Task: estimate the DFT-r2SCAN result for trigonal KCaBiI6 (P312) (+1.6% biaxial strain in the (0001) plane).
Answer: energy relative to the unstrained cell 1.737 meV/atom and mean in-plane stress, positive in tension 0.374 GPa